| Compound | Symmetry | Case | Method | Calculated maximum gap around the Fermi energy [eV] | Calculated HOMO-LUMO energy gap ΔEHL [eV] |
|---|---|---|---|---|---|
| MgCd₃Hg₃S₇ | Cm | - | BEEF-vdW | 0.623 | 0.623 |
| CdZn5SeTe5 | P3m1 | neutral Se-on-Te antisite (site 3 of 5), 36-atom cell | r2SCAN+D3(BJ)-ATM | 1.455 | 1.455 |